Computed values

According to r2SCAN ΔSCF on HSE06 geometries, an O atom (bonded to 3 Al at 1.80 to 1.90 Å; 1.4 Å from the defect's centre; 4.7 Å into the amorphous Al2O3 from the interface) at an O vacancy (charge +2; 4.3 Å into the amorphous Al2O3 from the interface) in a stack of Al<sub>2</sub>O<sub>3</sub>-covered Si(001) (remark: atoms' shifts narrowly missed their lab check; one small model of the interface; includes a wider rearrangement of the stack; an unsure alignment) has an O 1s BE shift (reference: mean peak position inside the amorphous Al<sub>2</sub>O<sub>3</sub>, defect absent) of 0.46 eV.
According to r2SCAN+rVV10, the reaction N-H* + SiH2(NMe2)2 → N-SiH2(NMe2)* + HNMe2 (first ligand exchange) on β-Si3N4(0001) with 6.0 NH2 and 6.0 NH per nm² (1.50 nm² cell) has a top of the slab's occupied states referenced to vacuum before the step of -4.24 eV, an E<sub>LUMO</sub> of the slab vs. vacuum (before the step) of -0.54 eV and a change in the slab's outward dipole per supercell on going from the initial surface to the saddle point of -0.34 e Å.
According to B3LYP-D4/C-PCM with no outer waters, the aqueous [Mn(C<sub>2</sub>H<sub>5</sub>O<sub>7</sub>P<sub>2</sub>)(H<sub>2</sub>O)<sub>4</sub>]⁻ ion (octahedral, sextet, ligand bound by 2 phosphoryl O, protonated at alcohol O and phosphoryl O; ligand, in any protonation state: 1-hydroxyethane-1,1-diphosphonate) has a shortest bond length from Mn to the ligand's phosphoryl O of 2.115 Å, a longest Mn–O_phosphoryl bond length of 2.181 Å, a shortest Mn–O(aqua) bond length of 2.233 Å and a longest Mn–water bond distance of 2.269 Å.
According to PBEsol on HSE06 geometries, the N-F pair (NO–FO) in zircon-type ZrSiO<sub>4</sub> (charge +1, spin 1/2, about Cs symmetry, nucleus: Si with 3 O at 1.62 to 1.63 Å and 1 N at 1.74 Å, 1.74 Å from the atom with the most spin) (remark: the isotropic part lacks core polarization) has an isotropic ²⁹Si hyperfine parameter A<sub>iso</sub> of 30.5 MHz and a ²⁹Si anisotropic hyperfine parameter b (with A∥ = a + 2b) of 0.95 MHz.
At the RPBE on rescaled r2SCAN geometries level, Br migration by the interstitial mechanism in MoN in Pnma (at rest Br takes a site of N and pushes that atom out) (remark: not checked against measurements; the small cell strains the interstitial, raising its energy; the small cell strains the saddle, raising its energy; the barrier along one axis is at rougher settings; one hop wasn't confirmed by a DFT saddle, so a barrier may be higher; a lower path may have been missed) shows a diffusion barrier along [010] without ZPE correction of 4.49 eV and a migration energy E<sub>m</sub> along [010] including r2SCAN ZPE of 4.48 eV.
According to r2SCAN, (0001) cleavage through a layer of substitutional Mn on Ru sites in Ru in P6<sub>3</sub>/mmc, no. 194 (3.95 Mn per nm² or 1 per 4 primitive cells of the plane, neutral cell, cut between atomic planes 2.13 Å apart) (remark: r2SCAN probably overstates the clean faces' magnetism) has an energy per unit area to pull the two half-crystals rigidly apart by 0.25 Å of 0.421 J/m^2, an energy per unit area to pull the two half-crystals rigidly apart by 0.45 Å of 1.086 J/m^2, an energy per unit area to pull the two half-crystals rigidly apart by 0.56 Å of 1.485 J/m^2, an energy per unit area to pull the two half-crystals rigidly apart by 0.65 Å of 1.812 J/m^2, an energy per unit area to pull the two half-crystals rigidly apart by 0.9 Å of 2.673 J/m^2 and an energy per unit area to pull the two half-crystals rigidly apart by 1.4 Å of 3.983 J/m^2.
At the RPBE on r2SCAN geometries level, W-site Zr in amorphous W<sub>4</sub>N (mean over sites) (remark: not checked against measurements; a learned potential made the glass) shows an E<sub>sub</sub> with μ_Zr and μ_W set to the bulk elements of -0.14 eV.
At the rev-vdW-DF2 level, the band of the Ge-H stretch of GeH bonded to Ge and two Si (one mode per cell) at the reacting site before the step O-H* + Hf(NMe2)4 → O-Hf(NMe2)3* + HNMe2 on Si<sub>0.5</sub>Ge<sub>0.5</sub>(100) in which the dimer Si carries OH and the dimer Ge carries H, alternating sides along the row (1.2 nm² cell) (remark: not checked against measurements; one random arrangement of the alloy) shows an IR band intensity per simulation cell (electric field along the surface normal) of 32 km/mol.